Calculated properties

Within HSE06, an interstitial Si atom in luzonite-type Ga0.75Al0.25As (ordered alloy, chemical potentials referenced to the elemental phases) (remark: a lower state may be missing; not checked against measurements) is found to have a defect formation energy with EF halfway between the VBM and CBM of 4.02 eV, a defect charge state q (EF at midgap) of 2 e, a defect formation energy ΔHD,q (q = +2, EF = EV) of 2.35 eV, a defect formation energy ΔHD,q (q = 0, EF = EV) of 4.19 eV and a defect formation energy ΔHD,q (q = -2, EF = EV) of 7.43 eV.
Within rev-vdW-DF2 with HSE06 band edges, an interstitial Fe atom in PZT 50/50 (space group R3m, #160) (each chemical potential set to the energy per atom of the pure element) (remark: a lower state may be missing; not checked against measurements) is found to have a defect formation energy with EF halfway between the VBM and CBM of 1.32 eV and a defect charge state q (EF at midgap) of 2 e.
Au incorporated on the Sc sublattice in ordered Sc0.125Al0.875N (space group Cm, #8) (ordered alloy, chemical potentials referenced to the elemental phases) was studied in HSE06 (remark: a hybrid suits this metal reservoir poorly; not checked against measurements), where its defect formation energy with EF halfway between the VBM and CBM equals 8.36 eV, its defect charge state q (EF at midgap) equals -1 e, its defect formation energy ΔHD,q (q = +2, EF = EV) equals 7.04 eV, its defect formation energy ΔHD,q (q = +1, EF = EV) equals 7.29 eV, its defect formation energy ΔHD,q (q = 0, EF = EV) equals 8.76 eV and its defect formation energy ΔHD,q (q = -1, EF = EV) equals 11.03 eV.
Rh incorporated on the Dy sublattice in cubic dysprosium oxide (Wyckoff 8a site with 6 O neighbours, mean distance 2.28 Å, chemical potentials set to the elemental phases) was studied in HSE06 (remark: a hybrid suits this metal reservoir poorly; the guest's 4f shell is frozen; not checked against measurements), where its defect formation energy with EF halfway between the VBM and CBM equals 7.42 eV, its defect charge state q (EF at midgap) equals 0.00 e, its defect formation energy ΔHD,q (q = +2, EF = EV) equals 4.74 eV, its defect formation energy ΔHD,q (q = +1, EF = EV) equals 5.63 eV, its defect formation energy ΔHD,q (q = 0, EF = EV) equals 7.42 eV and its defect formation energy ΔHD,q (q = -1, EF = EV) equals 11.29 eV.
Within HSE06, Na incorporated on the Zn sublattice in ordered Mg0.125Zn0.875Se (space group F-43m, #216) (ordered alloy, 24g site, 4 Se nearest neighbours at a mean 2.46 Å, elemental reservoirs) (remark: a lower state may be missing; not checked against measurements) is found to have a defect formation energy with EF halfway between the VBM and CBM of 0.62 eV, a defect charge state q (EF at midgap) of -1 e and a defect formation energy ΔHD,q (q = -1, EF = EV) of 1.87 eV.
Cd on Ca's site in CaF2 (space group Fm-3m) (with the pure elements as reservoirs) was studied in rev-vdW-DF2 with HSE06 band edges (remark: not checked against measurements), where its defect formation energy with EF halfway between the VBM and CBM equals 5.44 eV and its defect charge state q (EF at midgap) equals 0.00 e.
Y incorporated on the Al sublattice in ordered In0.25Al0.75P (space group P-43m, #215) (ordered alloy, chemical potentials referenced to the elemental phases) was studied in r2SCAN with HSE06 band edges (remark: not checked against measurements), where its defect formation energy with EF halfway between the VBM and CBM equals -0.30 eV and its defect charge state q (EF at midgap) equals 0.00 e.
Within HSE06, an interstitial Ar atom in tetragonal barium titanate (each chemical potential set to the energy per atom of the pure element) (remark: the perfect host is probably unstable at 0 K; a lower state may be missing; the guest may have taken a host atom's site; not checked against measurements) is found to have a defect formation energy with EF halfway between the VBM and CBM of 6.61 eV, a defect charge state q (EF at midgap) of 2 e, a defect formation energy ΔHD,q (q = +2, EF = EV) of 3.26 eV and a defect formation energy ΔHD,q (q = 0, EF = EV) of 7.79 eV.